Simulation summary

Q: What does HSE06 hybrid DFT give for Ir8Rh2Co in No. 12?
A: The density of states within about 0.4 eV of the Fermi level is 0.731 states/eV per atom, the spin polarisation near the Fermi level is 1.69 % and the largest spin moment on one atom is 2.347 μB.

Task: estimate the r2SCAN meta-GGA result for a (001) film of CsLiPbSe2 (about 10 Å thick (on the ordered crystal's own axes), with K for the outermost Cs).
Answer: ionization energy 4.42 eV

Task: estimate the HSE06 hybrid DFT result for a Cd_In center in Na2InRhO4 in No. 10 (1 in 4) (remark: doubtful: the k-mesh, or the interpolation on it, may be too coarse).
Answer: theoretical gap between filled and empty levels 0.181 eV

Task: estimate the r2SCAN meta-GGA result for the (010) surface of Al2MnWO8 in Cmmm (9.7 Å film).
Answer: electron affinity 6.29 eV

Q: What does DFT-LDA give for a Vac_Cd× center (site 1 of 8) in Cd8S3Se5 in No. 156 (48-atom cell) (remark: doubtful: the moment doesn't fit the electron count, so bands are partly filled on this k-mesh)?
A: The net spin moment of the cell is 0.556 μB and the largest spin moment on one atom is 0.140 μB.

Q: What does r²SCAN+rVV10 give for a Vac_H× center (site 1 of 2) in CaP2O4H4 in No. 15 (66-atom cell)?
A: The net spin moment of the cell is 1 μB and the largest spin moment on one atom is 0.125 μB.

Q: What does r2SCAN meta-GGA give for Hf4RuCo in No. 123?
A: The volume is 18.1 Å³/atom.

Q: What does N12 give for M-type gadolinium tantalate(110) in No. 15 (14.4 Å film)?
A: The net magnetic moment is 1.17 μB/atom.

Q: What does rev-vdW-DF2 give for a nanosheet of CdCl2-type cadmium bromide in No. 166 (5 layers)?
A: The ionization energy is 7.33 eV.

Task: estimate the r²SCAN+SOC result for La3ZnIn2(10-10) in No. 164 (9.4 Å film).
Answer: density of states within about 0.2 eV of the Fermi level 0.812 states/eV per atom

Task: estimate the r2SCAN meta-GGA result for a neutral N interstitial in Ti4CuSe8 in I-4m2 (26-atom cell).
Answer: largest shift of a host atom 0.865 Å

Q: What does MACE-MPA-0 (machine-learned potential) give for a Vac_Al× center (site 2 of 3) in In3Al3N5P in No. 8 (36-atom cell, from the pure elements)?
A: The formation energy is 4.55 eV.

Task: estimate the DFT-LDA result for a C_P center in Zr5P2S4 in No. 166 (1 in 6).
Answer: density of states within about 0.4 eV of the Fermi level 0.373 states/eV per atom

Task: estimate the DFT (PBEsol) result for a Ni_Co center in CaCo4Cu3O12 in No. 204 (1 in 8).
Answer: density of states within about 0.4 eV of the Fermi level 0.666 states/eV per atom, spin polarisation near the Fermi level -18.41 %, net spin moment of the cell 3.687 μB and largest spin moment on one atom 0.376 μB

Task: estimate the optB86b-vdW result for YScIrZn(110) in No. 216 (9.5 Å film).
Answer: work function 3.53 eV

Task: estimate the HSE06 hybrid DFT result for Tl2HgSnTe4 in No. 121.
Answer: theoretical smallest direct gap 1.036 eV

Task: estimate the HSE06 hybrid DFT result for SnGeSe3 in No. 14.
Answer: theoretical band gap 1.48 eV

Q: What does DFT (PBEsol) give for a (001) slab of protactinium tetrachloride (PaCl4) (about 8 Å thick) (remark: doubtful)?
A: The work function is 4.59 eV.

Task: estimate the vdW-DF3-opt1 result for TiNb4C4(001) in No. 87 (8.9 Å film).
Answer: surface energy 2.08 J/m2

Q: What does DFT (PBEsol) give for a (0001) slab of Fe2Co3 (about 8 Å thick ({111} on the underlying cubic axes))?
A: The density of states within about 0.2 eV of the Fermi level is 0.879 states/eV per atom, the spin polarisation near the Fermi level is -68.30 % and the largest spin moment on one atom is 2.690 μB.

Task: estimate the HSEsol result for a Cl_S center (next to 2 Hf and 1 Zr) in a sheet of HfZrTiS6 (5.56% Cl).
Answer: net spin moment of the cell 1 μB and largest spin moment on one atom 0.333 μB

Task: estimate the HSEsol result for Pb2CdS3(001) in No. 71 (18.2 Å film).
Answer: electron affinity 3.60 eV

Q: What does r2SCAN meta-GGA give for a Vac_Ti× center in Ti3ZnN in No. 194 (30-atom cell)?
A: The density of states within about 0.4 eV of the Fermi level is 0.578 states/eV per atom.

Task: estimate the HSE06 hybrid DFT result for the (010) surface plane of iridium tetrafluoride (IrF4) in No. 43 (11.9 Å film).
Answer: largest spin moment on one atom 1.552 μB